## the reaction cyclo[C(CC)CHCHCCHCH]* → cyclo[C(CC)CCHCCHCH]* + H* on Ru(10-11)
rev-vdW-DF2 results
remark: not checked against measurements
reaction energy (each species adsorbed separately): 0.10 eV

## reaction Ti(N(CH3)2)3(Cp)* → Ti(N(CH3)2)3* + (Cp)* on Si-terminated C54-TiSi2(111)
RPBE//rev-vdW-DF2 results
remark: this method puts whole depositions too far uphill; the surface itself rearranges
reaction energy (each species adsorbed separately): 0.00 eV

## dissociation of adsorbed cyclo[CH(O)CHCHCHCHCH] into adsorbed C6H6 and O on the Mo(111) surface
r2SCAN+rVV10//rev-vdW-DF2 results
remark: not checked against measurements
reaction energy (each species adsorbed separately): -1.15 eV

## bare W(110), reaction Hf(NMe2)4 → C8H23HfN4* + H* (by C-H scission; Hf(NMe2)4 = tetrakis(dimethylamido)hafnium) at a full inhibitor layer of hexamethyldisilazane (bound by SiMe3(NHSiMe3) → Si2C6H18N* + ½ H2; 2.0 per nm²), 1.48 nm² cell
rev-vdW-DF2//r2SCAN+rVV10 results
remark: not checked against measurements; a product has no bond to the surface, and might desorb; the inhibitors move aside, over an unknown barrier
reaction energy (from the separated reactants to the adsorbed products): 0.23 eV

## reaction Cu(CF3C(O)CC(CF3)O)(hfac)* → Cu(hfac)* + CF3C(O)CC(CF3)O* on Cu(111), hfac: hexafluoroacetylacetonate
RPBE//rev-vdW-DF2 results
remark: this method puts whole depositions too far uphill
reaction energy (each species adsorbed separately): -0.48 eV

## Mo(HF)NF* → MoNF* + HF* on the Mo/N-terminated β-Mo2N(001) surface
r2SCAN+rVV10//rev-vdW-DF2 results
remark: this method puts whole depositions too far uphill
reaction energy (each species adsorbed separately): -0.22 eV

## the reaction SiHCl* → SiCl* + H* on Si-terminated HfSi(210) (axes b < c < a)
RPBE//rev-vdW-DF2 results
remark: not checked against measurements
reaction energy (each species adsorbed separately): 0.30 eV

## β-Si3N4(0001) with 6.0 OH and 6.0 NH per nm², reaction O-H* + HfCp(NMe2)3 → O-Hf(NMe2)3* + CpH (HfCp(NMe2)3 = (cyclopentadienyl)tris(dimethylamido)hafnium), 1.50 nm² cell
ωB97M-V//r2SCAN+rVV10 results
remark: not checked against measurements; the gaseous product is hardly bound there; the slab has a lower form
reaction energy (from the separated reactants to the adsorbed products): -0.29 eV

## the reaction SiCl2F* → SiCl2* + F* on Ni/Si-terminated NiSi(010) (axes b < a < c)
RPBE//rev-vdW-DF2 results
remark: not checked against measurements
reaction energy (each species adsorbed separately): -0.60 eV

## a-InGaZnO4 surface, OH coverage 6.9 nm⁻², reaction O-H* + O-Mg(C5H5)* → (O)2Mg* + CpH (later ligand exchange; following O-H* + MgCp2 → O-Mg(C5H5)* + CpH; the grafted Mg is bonded to one O and one OH of the surface), 1.16 nm² cell
rev-vdW-DF2//r2SCAN+rVV10 results
remark: not checked against measurements; one patch of a glass that a learned potential made
reaction energy (to the separated products, at the best site found): 0.25 eV

## α-cristobalite SiO2(101) with 4.9 NH2 per nm², reaction N-H* + HfCl4 → N-HfCl3* + HCl, 1.63 nm² cell
optB88-vdW//r2SCAN+rVV10 results
remark: not checked against measurements; the slab has a lower form; the surface is metastable, as it has a lower form
reaction energy (from the separated reactants to the adsorbed products): -0.56 eV
reaction energy (from the separated reactants to the separated products): -0.21 eV
desorption energy of the gaseous product: 0.35 eV

## 4H-SiC(0001), with one OH on each top Si atom, reaction Ru(tmm)(CO)3 → Ru(tmm)(CO)2* + CO (Ru(tmm)(CO)3 = tricarbonyl(trimethylenemethane)ruthenium), 0.98 nm² cell
rev-vdW-DF2//r2SCAN+rVV10 results
remark: not checked against measurements; on the hexagonally stacked one of this polytype's two terraces
reaction energy (from the separated reactants to the separated products): 1.25 eV